| crystal | space group | system | functional | remark | result |
|---|---|---|---|---|---|
| Mn-substituted β-Ga₂O₃ (C2/m, Mn on Ga sites, Mn/(Mn+Ga) = 8.33 at.%, 3.2×10²¹ cm⁻³) | - | periodic array of neutral dopants, site beside 6 O, at the undoped r2SCAN lattice, site symmetry m | r2SCAN | not checked against measurements; another form is close in energy, and other methods may prefer it | mean stress-free linear lattice strain 0.126 %; linear strain along a after variable-cell relaxation -0.813 %; εb, dopant-induced strain along b with the cell relaxed 0.754 %; relaxed-cell strain normal to the ab plane 0.437 %; linear lattice strain per unit dopant concentration 0.40 Å³; theoretical bandgap shift caused solely by the dopants' lattice strain -0.026 eV |
| α-cristobalite SiO₂(101) surface with 4.9 single silanol groups per nm² | - | those unreacted O-H bonds that were held in place (5 per cell) around the step Hf-O-H* + Ti(OMe)4 → Hf-O-Ti(OMe)3* + MeOH (earlier: HfCl4 binds at O-H and loses Cl as HCl, then H2O replaces the grafted group's Cl with OH, releasing HCl (three times)), 1.6 nm² cell | finite-field PBEsol | not checked against measurements; the product may have lower forms; each bond is taken as a local mode | sum of the infrared intensities of their stretching vibrations after the step, for light polarized along the surface normal 519 km/mol |
| bare hexagonal La2O3(0001) | - | reaction La* + 3 Htfac(g) → La vacancy holding 3 H + La(tfac)3(g) (tfac = trifluoroacetylacetonate) at a top La atom (originally bonded to 6 O), 1.20 nm² cell | ωB97M-V//r2SCAN+rVV10 | r2SCAN+rVV10 missed its lab check on which materials etch | ΔE_overall per atom removed -2.27 eV |
| an In dangling bond (backed by two P and one O) near the interface of HfO2 on In-terminated InP(001) | - | 0.9 Å into the InP from interface 2, the lower cation-terminated (001) face of InP against HfO2, total charge 0, reaction: In-H → bare In + H in a nearby bond | r2SCAN | one path at one site in one model; the bonds that change differ from those named; the products have a lower arrangement; only H's modes are counted; not checked against measurements | zero-point energy contribution to the forward reaction barrier for hydrogen (¹H) -0.036 eV; zero-point energy of the transition state minus that of the reactant state, with deuterium -0.025 eV; zero-point contribution to the barrier of the back reaction with hydrogen -0.088 eV; zero-point correction to the reverse barrier with deuterium -0.062 eV; ΔE_ZPE (reaction, H) 0.052 eV; ZPE correction to the reaction energy (D) 0.037 eV |
| product complex of the gas-phase reaction Ru(EtCp)(dmpd) + Si(NH2)4 → Ru(dmpd)(NH2) + Si(NH2)3(cyclo[C(CH2CH3)CHCHCHCH]) | - | singlet; second reactant: a molecular model of an amino group; surface modeled: silicon nitride; dmpd: 2,4-dimethylpentadienyl | ωB97X-D3(BJ) | - | interatomic distance R(Ru-C) for the bond cleaved during the reaction 3.96 Å; Mayer bond order of the Ru–C bond broken in the reaction 0.03; interatomic distance R(Si-N) for the bond cleaved during the reaction 1.93 Å; Mayer bond order of the Si–N bond broken in the reaction 0.85; Ru-N internuclear distance for the bond formed in going from reactants to products 2.14 Å; Mayer bond order of the new Ru–N bond made by the reaction 0.47 |
| Ga on Hf's site near the interface of amorphous HfO2 on amorphous InGaZn4O7 | - | 1.0 Å into the amorphous HfO2 from interface 1, at a site bonded to 7 O | r2SCAN | one site in one model; the glass itself may hold the carrier; includes a wider rearrangement of the stack; involves a charge at which the stack's own anions bond to each other; not converged with the cell's size; the same calculation in HSE06 missed its lab check | thermodynamic charge-state transition energy (+1/-1) measured from the valence band top of amorphous InGaZn₄O₇ 0.59 eV |
| CrF3(01-12) at its fivefold site | - | reaction Cr* + 3 F* + 2 Ga(NMe2)3(g) → Cr vacancy + CrF(NMe2)2(g) + 2 GaF(NMe2)2(g) at a top Cr atom (originally bonded to 5 F), 1.27 nm² cell | rev-vdW-DF2//r2SCAN+rVV10 | r2SCAN+rVV10 missed its lab check on which materials etch; includes a rearrangement of the surface; its electronic state is in doubt | ΔE_overall per atom removed 4.16 eV |
| amorphous Ga-Zn-O with Ga:Zn = 1:1 | - | O atom (bonded to 1 Ga and 2 Zn; 3.40 Å from the defect) at interstitial H (charge +1; as a hydroxyl; nearest metals Ga at 2.4 Å, Zn at 2.6 Å, Zn at 2.9 Å, Ga at 3.2 Å and Zn at 3.2 Å) | r2SCAN | such values missed their lab check; a learned potential made the glass; includes a lasting rearrangement of the glass | oxygen-17 quadrupolar coupling C_Q 4.52 MHz; electric-field-gradient (EFG) asymmetry η 0.32 |
| bare alpha-Al₂O₃ (0001) | - | Br atom (bonded to Br) of intact adsorbed Br2, coverage 0.73 per nm² | r2SCAN ΔSCF on r2SCAN+rVV10 geometries | its lab check passed, but had no case like this; less sure, as electrons probably drifted into a level that the hole pulls down; a charge-transfer final state, so the main line may lie higher | Br 3d5/2 binding energy (referenced to the vacuum level of the adsorbate-free surface, calibrated to one measured line) 74.62 eV |
| decomposition of adsorbed SiH₄ to adsorbed SiH₃ and adsorbed H on silicon-terminated NiSi₂(111) with 15.6 preadsorbed silicon atoms per square nanometer | - | 1.15 nm² cell | harmonic transition-state theory on RPBE//rev-vdW-DF2 | the reactant is unbound in this method, so this means little | log10 k_fwd (s⁻¹) at 200 °C 1.6; log10 k_fwd (s⁻¹) at 300 °C 3.3; log10 k_fwd (s⁻¹) at 400 °C 4.5 |
| cubic AuAl₂ | Fm3̄m, No. 225 | free-standing 0.21 nm thick (110) film, 1 atomic layer, 300 K, current along [001] | r2SCAN | not checked against measurements | G_ball/W 3.64 G₀/nm; ballistic conductance per unit area 1.33 ×10¹⁵ S/m²; per-area ballistic conductance ratio (G/A)/(G/A)_bulk 1.81; conductivity ratio σ/σ_bulk assuming equal, constant relaxation times 1.30 |
| reaction Ir(MeCp)(chd)* → Ir(MeCp)* + chd* on Ir(211) precovered with 5.5 H per nm² | - | 1.82 nm² cell, chd: 1,3-cyclohexadiene | harmonic transition-state theory on r2SCAN+rVV10//rev-vdW-DF2 | the same calculation in rev-vdW-DF2 missed its lab check on clean surfaces' barriers; may be too fast, as any rise to the separated fragments isn't counted | log10 of the probability of reaction per impinging gas molecule at 300 °C, provided the layer does not block it 0.0 |
| WBr₅ adsorbed on the I-precovered (5.6 nm⁻²), Si-terminated (112) surface of tetragonal WSi₂ | - | 1.24 nm² cell | rev-vdW-DF2 | this method missed its lab check on clean surfaces; the surface itself rearranges; the layer has a lower arrangement that the search missed; may include a further rebuilding of the surface | adsorption energy (negative values indicate binding) -0.60 eV |
| gas-phase proton-transfer reaction WO(NH₂)Cl₃ + NH₃ → WO(NH₂)₂Cl₂ + HCl | - | - | r2SCAN-D4 on a saddle from the learned potential OrbMol-v2 | not checked against measurements; DFT didn't confirm this saddle | electronic energy of the singlet transition state relative to the separated reactants 5.6 kJ/mol |
| a Ga vacancy near the interface of Al2O3 on As-terminated In0.5Ga0.5As(001) | - | 5.4 Å into the In0.5Ga0.5As from interface 1, the upper As-terminated (001) face of In0.5Ga0.5As against Al2O3, at a site bonded to 4 As | r2SCAN | one site in one model; not converged with the cell's size; the same calculation in HSE06 missed its lab check | U_eff (q = -2) 0.08 eV |
| monoclinic ZrO2 | P21/c | Cl on O's site next to Sc on Zr's site, charge 0, on the O site with 3 Zr at 2.05 to 2.16 Å | r2SCAN | - | Bader charge of one O atom 3.4 Å from the defect center -1.35 e; Bader charge of one Zr atom 3.5 Å from the defect center 2.59 e; average Bader charge of 2 O atoms 3.5 Å from the defect center -1.35 e; Bader charge of one O atom 3.8 Å from the defect center -1.31 e; Bader charge of one O atom 3.9 Å from the defect center -1.29 e; Bader charge of one Zr atom 4.3 Å from the defect center 2.66 e |